Simulation summary

DFT-r2SCAN gives Ni5Ga3Ge2 (Cmcm, No. 63) a 11 component of the elastic stiffness tensor in Voigt notation of 290 GPa, a 12 component of the elastic stiffness tensor in Voigt notation of 119 GPa, a 13 component of the elastic stiffness tensor in Voigt notation of 105 GPa, a 22 component of the elastic stiffness tensor in Voigt notation of 271 GPa, a 23 component of the elastic stiffness tensor in Voigt notation of 104 GPa and a 33 component of the elastic stiffness tensor in Voigt notation of 250 GPa.

DFT-r2SCAN predicts that Ni4Fe4PdS8 (F-43m, No. 216) has a 11 component of the elastic stiffness tensor in Voigt notation of 115 GPa, a 12 component of the elastic stiffness tensor in Voigt notation of 65.8 GPa and a 44 component of the elastic stiffness tensor in Voigt notation of 34.6 GPa.

DFT-r2SCAN gives Ba4MgGe2N6 (Fddd, No. 70) a 11 component of the elastic stiffness tensor in Voigt notation of 196 GPa, a 12 component of the elastic stiffness tensor in Voigt notation of 31.8 GPa, a 13 component of the elastic stiffness tensor in Voigt notation of 31.1 GPa, a 22 component of the elastic stiffness tensor in Voigt notation of 111 GPa, a 23 component of the elastic stiffness tensor in Voigt notation of 53.2 GPa and a 33 component of the elastic stiffness tensor in Voigt notation of 141 GPa.

DFT-r2SCAN predicts that TiSn(PO4)2 (P21/m, No. 11) has a 11 component of the elastic stiffness tensor in Voigt notation of 89.7 GPa, a 12 component of the elastic stiffness tensor in Voigt notation of 14.6 GPa, a 13 component of the elastic stiffness tensor in Voigt notation of 38.2 GPa, a 22 component of the elastic stiffness tensor in Voigt notation of 149 GPa, a 23 component of the elastic stiffness tensor in Voigt notation of 71.8 GPa and a 33 component of the elastic stiffness tensor in Voigt notation of 75.9 GPa.

DFT-r2SCAN gives Ag4P3Se4 (P-1, No. 2) a 44 component of the elastic stiffness tensor in Voigt notation of 18.4 GPa, a 55 component of the elastic stiffness tensor in Voigt notation of 14.0 GPa, a 66 component of the elastic stiffness tensor in Voigt notation of 10.0 GPa, a 14 component of the elastic stiffness tensor in Voigt notation of 1.5 GPa, a 15 component of the elastic stiffness tensor in Voigt notation of -2.8 GPa and a 16 component of the elastic stiffness tensor in Voigt notation of 0.0 GPa.

DFT-r2SCAN gives Y4AgSe2S (P2/m, No. 10) a 44 component of the elastic stiffness tensor in Voigt notation of 53.2 GPa, a 55 component of the elastic stiffness tensor in Voigt notation of 51.1 GPa, a 66 component of the elastic stiffness tensor in Voigt notation of 37.3 GPa, a 15 component of the elastic stiffness tensor in Voigt notation of -18.7 GPa, a 25 component of the elastic stiffness tensor in Voigt notation of 26.1 GPa and a 35 component of the elastic stiffness tensor in Voigt notation of -3.6 GPa.

r²SCAN+rVV10 gives C13H13N3OS (P21, No. 4) a 46 component of the elastic stiffness tensor in Voigt notation of 0.2 GPa.

DFT-r2SCAN gives AgZnF6 (R-3, No. 148) a 11 component of the elastic stiffness tensor in Voigt notation of 52.3 GPa, a 12 component of the elastic stiffness tensor in Voigt notation of -0.5 GPa, a 13 component of the elastic stiffness tensor in Voigt notation of 30.1 GPa, a 33 component of the elastic stiffness tensor in Voigt notation of 81.1 GPa, a 44 component of the elastic stiffness tensor in Voigt notation of 41.4 GPa and a 14 component of the elastic stiffness tensor in Voigt notation of -19.1 GPa.

DFT-r2SCAN predicts that RbMn(CN)3 (P21/c) has a 11 component of the elastic stiffness tensor in Voigt notation of 38.0 GPa, a 12 component of the elastic stiffness tensor in Voigt notation of 28.4 GPa, a 13 component of the elastic stiffness tensor in Voigt notation of 11.5 GPa, a 22 component of the elastic stiffness tensor in Voigt notation of 44.7 GPa, a 23 component of the elastic stiffness tensor in Voigt notation of 11.4 GPa and a 33 component of the elastic stiffness tensor in Voigt notation of 61.3 GPa.

DFT-r2SCAN gives RuTa2O7F (Cmmm, No. 65) a 11 component of the elastic stiffness tensor in Voigt notation of 409 GPa, a 12 component of the elastic stiffness tensor in Voigt notation of 177 GPa, a 13 component of the elastic stiffness tensor in Voigt notation of 77.6 GPa, a 22 component of the elastic stiffness tensor in Voigt notation of 490 GPa, a 23 component of the elastic stiffness tensor in Voigt notation of 54.9 GPa and a 33 component of the elastic stiffness tensor in Voigt notation of 655 GPa.

DFT-r2SCAN predicts that SrRu3O9 (P21/m) has a 44 component of the elastic stiffness tensor in Voigt notation of 61.6 GPa, a 55 component of the elastic stiffness tensor in Voigt notation of 113 GPa, a 66 component of the elastic stiffness tensor in Voigt notation of 85.8 GPa, a 15 component of the elastic stiffness tensor in Voigt notation of -8.4 GPa, a 25 component of the elastic stiffness tensor in Voigt notation of 10.5 GPa and a 35 component of the elastic stiffness tensor in Voigt notation of -2.7 GPa.

r²SCAN+rVV10 gives Bi2CuF12 (P-1, No. 2) a 24 component of the elastic stiffness tensor in Voigt notation of 5.8 GPa, a 25 component of the elastic stiffness tensor in Voigt notation of 2.8 GPa, a 26 component of the elastic stiffness tensor in Voigt notation of 7.5 GPa, a 34 component of the elastic stiffness tensor in Voigt notation of 0.1 GPa, a 35 component of the elastic stiffness tensor in Voigt notation of -3.1 GPa and a 36 component of the elastic stiffness tensor in Voigt notation of 2.5 GPa.

r²SCAN+rVV10 predicts that C11H14BrNO3S (P-1, No. 2) has a 45 component of the elastic stiffness tensor in Voigt notation of 0.8 GPa, a 46 component of the elastic stiffness tensor in Voigt notation of 2.4 GPa and a 56 component of the elastic stiffness tensor in Voigt notation of 1.0 GPa.

r²SCAN+rVV10 gives K2InP2S7 (C2/m) (remark: elastically unstable) a 46 component of the elastic stiffness tensor in Voigt notation of 4.6 GPa.

r²SCAN+U predicts that Rb3Ni2PaO6 (C2/m, No. 12) has a 11 component of the elastic stiffness tensor in Voigt notation of 163 GPa, a 12 component of the elastic stiffness tensor in Voigt notation of 74.5 GPa, a 13 component of the elastic stiffness tensor in Voigt notation of 47.6 GPa, a 22 component of the elastic stiffness tensor in Voigt notation of 154 GPa, a 23 component of the elastic stiffness tensor in Voigt notation of 48.8 GPa and a 33 component of the elastic stiffness tensor in Voigt notation of 193 GPa.

DFT-r2SCAN gives AgCuScF6 (C2/c, No. 15) a 46 component of the elastic stiffness tensor in Voigt notation of -3.6 GPa.

DFT-r2SCAN gives ZrPd2Pt (Cmcm, No. 63) a 44 component of the elastic stiffness tensor in Voigt notation of 60.9 GPa, a 55 component of the elastic stiffness tensor in Voigt notation of 52.9 GPa and a 66 component of the elastic stiffness tensor in Voigt notation of 92.1 GPa.

DFT-r2SCAN gives CuAuF5 (P-1, No. 2) a 45 component of the elastic stiffness tensor in Voigt notation of 6.6 GPa, a 46 component of the elastic stiffness tensor in Voigt notation of -0.4 GPa and a 56 component of the elastic stiffness tensor in Voigt notation of 3.8 GPa.

DFT-r2SCAN gives YSbO2S (P21/m) a 46 component of the elastic stiffness tensor in Voigt notation of -19.7 GPa.

DFT-r2SCAN gives GdBi2O4Cl (P4/mmm, No. 123) a 11 component of the elastic stiffness tensor in Voigt notation of 175 GPa, a 12 component of the elastic stiffness tensor in Voigt notation of 91.9 GPa, a 13 component of the elastic stiffness tensor in Voigt notation of 31.3 GPa, a 33 component of the elastic stiffness tensor in Voigt notation of 89.1 GPa, a 44 component of the elastic stiffness tensor in Voigt notation of 20.7 GPa and a 66 component of the elastic stiffness tensor in Voigt notation of 86.1 GPa.

r²SCAN+rVV10 predicts that neodymium diantimonide (Cmce, No. 64) has a 44 component of the elastic stiffness tensor in Voigt notation of 30.4 GPa, a 55 component of the elastic stiffness tensor in Voigt notation of 22.7 GPa and a 66 component of the elastic stiffness tensor in Voigt notation of 25.8 GPa.

DFT-r2SCAN predicts that BaMgSi (Pnma, No. 62) has a 11 component of the elastic stiffness tensor in Voigt notation of 94.5 GPa, a 12 component of the elastic stiffness tensor in Voigt notation of 18.6 GPa, a 13 component of the elastic stiffness tensor in Voigt notation of 24.0 GPa, a 22 component of the elastic stiffness tensor in Voigt notation of 80.1 GPa, a 23 component of the elastic stiffness tensor in Voigt notation of 33.0 GPa and a 33 component of the elastic stiffness tensor in Voigt notation of 29.8 GPa.

DFT-r2SCAN gives WCo3 (I4/mmm, No. 139) a 11 component of the elastic stiffness tensor in Voigt notation of 365 GPa, a 12 component of the elastic stiffness tensor in Voigt notation of 246 GPa, a 13 component of the elastic stiffness tensor in Voigt notation of 210 GPa, a 33 component of the elastic stiffness tensor in Voigt notation of 433 GPa, a 44 component of the elastic stiffness tensor in Voigt notation of 185 GPa and a 66 component of the elastic stiffness tensor in Voigt notation of 224 GPa.

DFT-r2SCAN gives Sn(PO4)F (Pnma) a 44 component of the elastic stiffness tensor in Voigt notation of 18.0 GPa, a 55 component of the elastic stiffness tensor in Voigt notation of 42.7 GPa and a 66 component of the elastic stiffness tensor in Voigt notation of 33.7 GPa.